First-principles data

Within DFT-PBEsol, Ba2InAuAs2 in P-6m2, no. 187 is found to have a volume of 28.6 Å3/atom.
Within PET-MAD-S 1.6 (machine-learned potential), HfSiC2 in P63mc, no. 186 is found to have a bulk modulus K of 161 GPa.
La2RuRhGe2 in P-4m2 was studied in PET-OMat-S (machine-learned potential), where its minimum optical phonon frequency ω_min at the Γ point (imaginary modes negative) equals 91.07 cm-1.
Al3BN4 in P-43m, no. 215 (pressure: 4.5 GPa) was studied in DFT-r2SCAN, where its static relative permittivity equals 9.3.
FeCu2Ga4 in I4/mmm, no. 139 ((100) biaxial strain, ε = -2%) was studied in MACE-MPA-0 (machine-learned potential), where its volume equals 14.1 Å3/atom.
Within DFT-PBEsol, ZrNi4Ag in F-43m, no. 216 ((001) biaxial strain, ε = +1.2%) is found to have a volume of 12.9 Å3/atom.
NiTe in R-3m, no. 166 (+1% uniaxial strain parallel to [1-100]) was studied in rVV10, where its density of states within about 0.2 eV of the Fermi energy equals 0.752 states/eV per atom, its average Fermi velocity equals 4.592 10⁵ m/s, its strain energy E_s equals 0.490 meV atom⁻¹ and its stress along the uniaxial loading direction (positive for tension) equals 0.648 GPa.
LiCu2AsS4 in I-42m was studied in DFT-HSE06, where its volume equals 19.1 Å3/atom.